A (10-12) slab of PdNdAs (P6$_{3}$/mmc) was studied in r²SCAN, where its E$_{surf}$ equals 1.0 J/m^2. Within VASP (PBEsol with hybrid band edges), AlSb doped to 10^18.6 cm⁻³ with zinc, grown at 900 °C in 10^−1 bar of hydrogen with the anion chemical potential a fraction 1 of the way from the anion-poor to the anion-rich limit, and subsequently annealed at 450 °C is found to have a log10 of the hole concentration in cm⁻³ of 18.57, a log10 of the solid solubility limit in atoms/cm³ of 20.31 and a chemical potential excess over saturation of -0.763 eV. Within r²SCAN+rVV10, the (0001) surface of Hf9Pb2C8 (R-3m) is found to have an electron work function of 4.8 eV. A (2 1 0) slab of RhZrP (Pnma) was studied in PET-MAD, on a structure that it relaxed and DFT didn't, where its adsorption energy of atomic hydrogen with the structure optimized and evaluated by a machine-learning potential equals -0.60 eV, its ΔE$_{ads}$ of CO (ML potential for both geometry optimisation and energy) equals -1.64 eV and its ΔE_H* − ΔE_CO* (ML potential, structure optimized with the same potential) equals 1.03 eV. Within r²SCAN, KSrVO4 (Pnma) is found to have a D$_{calc}$ of 3.72 g cm⁻³, an energy relative to competing phases of -41 meV atom⁻¹ and a cohesive energy (E$_{coh}$) of 5.55 eV/atom. A (0001) slab of Ru$_{4}$ThSr (P-3m1) was studied in PBE, where its E$_{surf}$ equals 0.8 J/m^2. ZrCsF$_{5}$ (C2/c) was studied in r²SCAN, where its D$_{calc}$ equals 3.86 g cm⁻³ and its cohesive energy (E$_{coh}$) equals 5.36 eV/atom. Rh3Ag/Ru(0001) at −2% strain was studied in VASP (RPBE), where its d-band centre position E$_{d}$ equals -1.75 eV, its lowest second-layer exchange energy equals 0.51 eV, its signed deviation of OH from the scaling relation equals 0.05 eV and its ORR overpotential equals 1.15 V.